Calculated properties

Calculations on Cu3 O2 Rb1 in P-3m1 with DFT-r2SCAN yield a bulk modulus K of 21 GPa.
With DFT-r2SCAN, we obtain for La2Nd2O5 in C2/m a bulk modulus K of 108 GPa.
With DFT-r2SCAN, we obtain for Li3PS4 in I-42m a bulk modulus K of 35 GPa.
Calculations on CsZnBi2 in I4/mmm with DFT-r2SCAN yield a bulk modulus K of 24 GPa.
Calculations on CoNi4Zn2Si8 in C2/m with DFT-r2SCAN yield a bulk modulus K of 165 GPa.
Calculations on Ca1 Hf1 O3 in Cmcm with DFT-r2SCAN yield a bulk modulus K of 153 GPa.
Calculations on Ge2 Ni3 in Pnma with DFT-r2SCAN yield a bulk modulus K of 173 GPa.
Calculations on Mo2Be2C3 in P63/mmc with DFT-r2SCAN yield a bulk modulus K of 303 GPa.
Calculations on Ag1 Al4 K2 Na1 S8 in P21/c with r2SCAN+rVV10 yield a bulk modulus K of 45 GPa.
With DFT-r2SCAN, we obtain for Ba6WO6F6 in R-3 a bulk modulus K of 74 GPa.
Calculations on N1 V3 Zn2 in P4132 with DFT-r2SCAN yield a bulk modulus K of 210 GPa.
With DFT-r2SCAN, we obtain for As6 K1 Na1 Si3 Sn1 in P-1 a bulk modulus K of 35 GPa.